[PBEsol ΔSCF on r²SCAN+rVV10 geometries] bare Cu2O(111), surface Cu atom (bonded to H and O; 1.0 Å below the adsorbate-free surface's top heavy atom; one of 2 alike) beside reacted SiH4 (split into SiH3 (on Cu and O) and H (on Cu)), coverage 0.81 per nm² (remark: its lab check passed, but had no case like this; another termination may be more stable; the surface is metastable, as it has a lower form; includes a rearrangement of the slab; its calibration, in a metal, may not carry over; other products may be lower; less sure for a transition metal in a compound): Cu 2p3/2 core-level binding energy (CLBE, from the surface's pre-adsorption vacuum level, aligned to one measured peak) = 937.79 eV
[RPBE] single Au atom adsorbed at the B step edge (triangular microfacet) of Zr(0001) (remark: the same calculation in r2SCAN+rVV10 missed its lab check on metal adatoms; the program warned about an electronic state; the slab's magnetism may be an artefact): atomic adsorption energy at the ascending step edge, relative to the free atom (negative if bound) = -3.966 eV
[ωB97M-V/C-PCM//B3LYP-D4] water attack on cluster-modeled SiO₂ (Si(OSiH₃)₂(OH)-OH) with Si-O bond rupture in aqueous solution, microsolvated by 3 additional waters, in pure water, associative channel (remark: this method missed its lab check): Gibbs free energy of the reactant complex relative to the separated reactants at 25 °C = 11.7 kJ/mol, free energy of the Si–O bond-forming transition state TS1 relative to the isolated reactants at 25 °C = 53.3 kJ/mol, ΔG for forming the first intermediate, an adduct, from the separate reactants at 25 °C = 49.0 kJ/mol, ΔG(separated reactants → adduct Int2) at 25 °C = 95.8 kJ/mol, relative free energy ΔG of the adduct INT3 at 25 °C with the separated reactants as reference = 51.7 kJ/mol, relative Gibbs energy of the post-reaction complex (25 °C, separated reactants as zero) = 12.5 kJ/mol
[r2SCAN meta-GGA] TaN in P6̄2m, Cdᵢ diffusion: net Bader charge of the Cd atom in the transition state = 0.01 e, m_Cd at the TS = 0 μB, relaxation volume at the saddle point = 24.0 Å3, closest Cd-N contact in the saddle-point configuration = 2.00 Å, closest Cd-Ta contact in the saddle-point configuration = 2.29 Å